When the initial uptake of SiH4 with no inhibitor on H-terminated Si(100)-(2×1) (one H per dimer atom) vs. a-SiO2 (4.1 OH/nm²) (P_prec = 10 Pa) is calculated with transition-state theory on HSE06-D3(BJ)//r²SCAN+rVV10 (no better than guessing on published processes) (remark: r2SCAN+rVV10 missed its lab check on sticking probabilities; first steps on ideal surfaces, not a film's selectivity; one patch of a glass that a learned potential made; the slab has a lower form; this approach missed its lab check on selectivity), the log10 of the uptake rate on H-terminated Si over that on SiO2 (400 °C) is -5.1, the log10 of the uptake rate on H-terminated Si over that on SiO2 (500 °C) is -4.2 and the log10 of the uptake rate on H-terminated Si over that on SiO2 (600 °C) is -3.7.